The W_Cu–P_Cu defect pair in copper (Cu) (Fm-3m) (108-site supercell, pair separation 4.45 Å, lattice-site separation 4.37 Å, 2 common host neighbors) was studied in RPBE on rescaled r2SCAN geometries (remark: the same calculation in r2SCAN missed its lab check on indium's pairs in Cu and Ag), where its binding energy (positive if they attract) equals 0.086 eV.

Within r2SCAN, an O atom (bonded to 2 Ga and 1 Zn at 1.84 to 2.02 Å) in amorphous indium gallium zinc oxide with an atomic ratio of In:Ga:Zn = 2:2:1 (defect-free quenched configuration #5) (remark: such values missed their lab check; a learned potential made the glass) is found to have a quadrupole coupling C_Q of ¹⁷O of 5.61 MHz and a field-gradient asymmetry η of 0.37.

Within r2SCAN+rVV10, AlN(10-10), with one NH2 on each top Al and one H on each top N, after adsorbing 2.2 HCl per nm² (simulation cell with a 0.93 nm² cross-section parallel to the surface) is found to have a shift of the vacuum level from the unmodified surface (against the potential deep in the slab) of 1.23 eV.

P42/nmc Hf0.5Zr0.5O2 containing 6.25 cation% Gd, 3.12 cation% Si and compensating vacancies on 1.56% of O sites (fully relaxed, single Zr15Hf14Gd2SiO63 SQS) was studied in LDA (remark: not checked against measurements), where its shortest edge of the pseudocubic cell equals 5.039 Å, its middle edge of the pseudocubic cell equals 5.040 Å and its longest edge of the pseudocubic cell equals 5.091 Å.

Within HSE06 ΔSCF on r2SCAN+rVV10 geometries, an F atom (bonded to Si of the surface; F-surface Si 1.60 Å) of reacted NF3 (split into N (on Si) and 3 × F (on Si)) on bare Si(100), with buckled dimers (p(2×2)) (coverage 0.85 per nm²) (remark: not checked against measurements; other products may be lower) is found to have a core-level F 1s binding-energy shift (relative to F bonded to N in gaseous NF3) of -4.51 eV.

Within transition-state theory on r2SCAN+rVV10, the reaction O-H* + Hf(NMe2)4 → O-Hf(NMe2)3* + HNMe2 (Hf(NMe2)4 = tetrakis(dimethylamido)hafnium) at a full inhibitor layer of acetylacetone (enol) (bound by Hacac + OH* → C5H7O2* + H2O; 3.3 per nm²) on amorphous HfO2 with 6.7 OH per 100 Å² of surface (at a gas pressure of 10 Pa, in a 1.19 nm² simulation cell) (remark: not checked against measurements; a surface atom is drawn up, over an unknown barrier; from a constrained structure, not a true saddle; one patch of a glass that a learned potential made; the top may be a constrained point on the way into the layer; the true top may be higher; with estimated vibrations) is found to have a log10 of the prefactor of the reaction from the adsorbed state in s⁻¹ (250 °C) of 9.9 and a log10 of the rate constant of the reaction from the adsorbed state in s⁻¹ (250 °C) of -11.0.

Within ωB97M-V//ωB97X-D3(BJ), the gas-phase ligand exchange MoO2Br2 + Zn(C2H5)2 → MoO2(C2H5)Br + Zn(C2H5)Br is found to have a Eckart tunneling factor at the highest transition state (100 °C) of 1, a Eckart tunneling factor at the highest transition state (200 °C) of 1, a Eckart tunneling factor at the highest transition state (300 °C) of 1 and a Eckart tunneling factor at the highest transition state (400 °C) of 1.

CO adsorbed on O-precovered Ru(0001) with 7.9 O atoms per nm² (1.02 nm² of surface per periodic cell) was studied in rev-vdW-DF2 (remark: this method missed its lab check on clean surfaces), where its adsorption energy (negative if bound) equals -1.65 eV and its change in adsorption energy from the clean surface (positive if weaker) equals 0.38 eV.

the Zn–Zn pair (neutral atoms, isolated) (lowest-energy spin-unrestricted solution found) was studied in scalar-relativistic MP2 (remark: less sure, as one determinant describes the pair poorly; unlike r2SCAN's), where its net number of unpaired spins (0.9 Å apart) equals 4.

the dissociation of adsorbed Ta(CH3)3(NH3)Cl2 to adsorbed Ta(CH3)3Cl2 and NH3 on N-terminated ε-TaN(10-11) was studied in rev-vdW-DF2 (remark: this method missed its lab check; the barrier may be far too high, as the path may not begin at the reactant's lowest pose), where its activation barrier from the adsorbed reactant equals 1.00 eV.

3C-SiC (F-43m) with In on 1.56% of the C sites (7.6×10²⁰ cm⁻³) (periodic array of neutral dopants, at the undoped r2SCAN lattice, no spin-orbit coupling) was studied in LAK on r2SCAN geometries (remark: not checked against measurements), where its computed band gap of the undoped host equals 2.134 eV.

Within r2SCAN+rVV10, Ir on W(100) in pseudomorphic registry (remark: this method missed its lab check on wetting; the slab's magnetism may be an artefact) is found to have an energy per atom to add monolayer 1 from the unstrained bulk metal (negative if it wets) of -1.08 eV, an energy per atom to add monolayer 2 from the unstrained bulk metal of 0.84 eV, an energy per atom to add monolayer 3 from the unstrained bulk metal of 0.53 eV, a change in surface energy from the first monolayer, against the bulk metal of -1.73 J/m², a binding energy per atom of the first monolayer against free atoms (positive if bound) of 8.66 eV and an energy per atom to bury the first monolayer under the substrate's top layer of 1.44 eV.